Calculated properties

According to r2SCAN+U, SrNi<sub>2</sub>V<sub>2</sub>O<sub>8</sub> (R-3) has an rms vibrational amplitude of strontium along a single axis at T = 0 K of 0.052 Å, an rms vibrational amplitude of nickel along a single axis at T = 0 K of 0.040 Å, an rms vibrational amplitude of vanadium along a single axis at T = 0 K of 0.038 Å and an rms vibrational amplitude of oxygen along a single axis at T = 0 K of 0.060 Å.
At the r2SCAN level, arsenopyrite iron arsenic sulfide shows an rms vibrational amplitude of iron along a single axis at T = 0 K of 0.034 Å, an rms vibrational amplitude of arsenic along a single axis at T = 0 K of 0.035 Å and an rms vibrational amplitude of sulfur along a single axis at T = 0 K of 0.041 Å.
At the r2SCAN level, 6H-Ba<sub>3</sub>LuRu<sub>2</sub>O<sub>9</sub> shows an rms vibrational amplitude of barium along a single axis at T = 0 K of 0.038 Å, an rms vibrational amplitude of lutetium along a single axis at T = 0 K of 0.028 Å, an rms vibrational amplitude of ruthenium along a single axis at T = 0 K of 0.030 Å and an rms vibrational amplitude of oxygen along a single axis at T = 0 K of 0.060 Å.
According to r2SCAN+rVV10, ordered In<sub>0.75</sub>Al<sub>0.25</sub>Sb (I-42m) has an rms vibrational amplitude of indium along a single axis at T = 0 K of 0.043 Å, an rms vibrational amplitude of aluminum along a single axis at T = 0 K of 0.055 Å and an rms vibrational amplitude of antimony along a single axis at T = 0 K of 0.040 Å.
At the r2SCAN level, TbCuB<sub>5</sub>O<sub>10</sub> (Ibam) shows an rms vibrational amplitude of terbium along a single axis at T = 0 K of 0.031 Å, an rms vibrational amplitude of copper along a single axis at T = 0 K of 0.041 Å, an rms vibrational amplitude of boron along a single axis at T = 0 K of 0.051 Å and an rms vibrational amplitude of oxygen along a single axis at T = 0 K of 0.056 Å.